Calculated properties

bare Ru(0001), tricarbonyl(trimethylenemethane)ruthenium adsorbed on a full inhibitor layer of CF3C2H4SH (bound by CF3C2H4SH → C3H4SF3* + ½ H2; 5.7 per nm²), less one molecule per cell,, 1.57 nm² cell / optB88-vdW//r2SCAN+rVV10 (remark: not checked against measurements; the reference layer relaxed to a lower form) / molecular adsorption energy (negative if bound) -0.84 eV
amorphous HfO2 with 6.7 OH per nm², tetrakis(ethylmethylamido)hafnium adsorbed on a full inhibitor layer of ethanol (bound by EtOH + OH* → C2H5O* + H2O; 5.9 per nm²), less one molecule per cell,, 1.19 nm² cell / ωB97M-V//r2SCAN+rVV10 (remark: not checked against measurements; crowded by its periodic images; one patch of a glass that a learned potential made) / molecular adsorption energy (negative if bound) -1.14 eV
TiN (100), bare, Mo(CO)6 adsorbed on a full inhibitor layer of thiophene (bound by thiophene → C4H3S* + ½ H2; 3.9 per nm²), 1.78 nm² periodic slab model / rev-vdW-DF2//r2SCAN+rVV10 (remark: not checked against measurements; its electronic state is in doubt) / molecular adsorption energy (negative if bound) -0.38 eV
clean W(110) surface, H2O adsorbed on a full inhibitor layer of 1,3-dimethylimidazol-2-ylidene (bound by IMe → C5H7N2* + ½ H2; 3.4 per nm²), 1.48 nm² periodic slab model / RPBE//r2SCAN+rVV10 (remark: r2SCAN+rVV10 missed its lab check on layers' densities and losses) / molecular adsorption energy (negative if bound) 0.18 eV
clean Cu(111) surface, bis(cyclopentadienyl)dimethylhafnium adsorbed on a full inhibitor layer of butanethiol (bound by BuSH → C4H9S* + ½ H2; 6.1 per nm²), less one molecule per cell,, 1.48 nm² periodic slab model / rev-vdW-DF2//r2SCAN+rVV10 (remark: not checked against measurements) / molecular adsorption energy (negative if bound) -0.51 eV
SiO2(101) (α-cristobalite, OCH3 coverage 4.9 nm⁻²), HfCl4 adsorbed, 1.63 nm² periodic slab model / rev-vdW-DF2//r2SCAN+rVV10 (remark: not checked against measurements) / molecular adsorption energy (negative if bound) -0.74 eV